Computed values

TPSS predicts that Al2SeSBrCl in Pm, #6 (superlattice with 2/2 periodicity) has a strong-absorption onset (α = 10 μm⁻¹) of 4.661 eV, a reflectivity R(λ = 589 nm) of 13.33 %, a refractive index n (λ = 589 nm) of 2.150, an extinction coefficient k at 589 nm of 0.000, a refractive index n (λ = 193 nm) of 2.333 and an extinction coefficient k at 193 nm of 1.561.

HSE gives CaLaCu2Si2Ge2 in Cm, #8 (superlattice with 2/2 periodicity) an E_form of -0.52 eV atom⁻¹.